Simulation summary

1. Ga2Al2P3As (Amm2), neutral P-on-As antisite, 32-atom cell, from the pure elements: PBEsol formation energy E_f -0.28 eV
2. cuprite cuprous oxide, neutral F_i defect, 24-atom cell, O-rich: PBEsol formation energy E_f -1.74 eV
3. tetragonal HfZrTiN3 (I4mm), neutral V_Hf defect, 30-atom cell, from the pure elements: MACE-MPA-0 (machine-learned potential) formation energy E_f 2.84 eV
4. γ-TiAl (P4/mmm), neutral Al vacancy, 32-atom cell, Ti-rich: PET-OMat-S (machine-learned potential) formation energy E_f 1.74 eV
5. rhombohedral LiSbBr4 (R-3m), neutral V_Br defect (next to 3 Li), 24-atom cell, from the pure elements: PBE+D3(BJ) formation energy E_f -2.23 eV
6. hexagonal ordered Ge0.5Si0.5C (P63mc), neutral O_i defect, 32-atom cell, from the pure elements: PBEsol formation energy E_f 0.77 eV
7. ThSc3As4 (Pm-3m), neutral Sc-on-Th antisite, 32-atom cell, from the pure elements: LDA (remark: doubtful: it includes the strain energy of another functional's geometry) formation energy E_f -0.45 eV
8. cubic rubidium hexaiodoplatinate (Fm-3m), neutral I_i defect, 36-atom cell, from the pure elements: PBE (remark: doubtful) formation energy E_f 1.09 eV
9. GeSi2N4 (Cc), neutral N interstitial, 28-atom cell, from the pure elements: PBEsol formation energy E_f 3.87 eV
10. trigonal YScInN3 (P3m1), neutral Sc_In defect, 24-atom cell, from the pure elements: PBE (remark: doubtful: it includes the strain energy of another functional's geometry) formation energy E_f -4.58 eV
11. orthorhombic KYOS (Pmm2), neutral V_O defect, 32-atom cell, from the pure elements: SevenNet-l3i5 (machine-learned potential) formation energy E_f 5.70 eV
12. rhombohedral HfTaC2 (R-3m), neutral V_Hf defect, 28-atom cell, from the pure elements: PBE (remark: doubtful: it includes the strain energy of another functional's geometry) formation energy E_f 6.15 eV
13. hexagonal Y2ScAlO6 (P-6m2), neutral H_i defect, 30-atom cell, from the pure elements: MACE-MPA-0 (machine-learned potential) formation energy E_f 1.15 eV
14. trigonal WMoC (P3m1), neutral V_W defect, 27-atom cell, from the pure elements: PET-OMat-S (machine-learned potential) formation energy E_f 2.22 eV
15. orthorhombic NbMo3S8 (Pmm2), neutral V_S defect (site 4 of 4), 24-atom cell, from the pure elements: PET-OMat-S (machine-learned potential) (remark: doubtful: it includes the strain energy of another functional's geometry) formation energy E_f 2.81 eV
16. trigonal ordered Mg0.25Cd0.25Zn0.5O (P3m1), neutral V_O defect (next to 3 Mg and 1 Zn), 32-atom cell, from the pure elements: MACE-MPA-0 (machine-learned potential) formation energy E_f 5.66 eV